DFT results

Within rev-vdW-DF2, AgPS (space group Pnma) is found to have a calculated density of 4.55 g/cm3 and a ΔE vs. competing phases of 26 meV/atom.